Compound & Symmetry & Method & Shear modulus [GPa] & Young's modulus [GPa] \\
\hline
lithium bismuthate & R-3, #148 & r2SCAN & 21 & 56 \\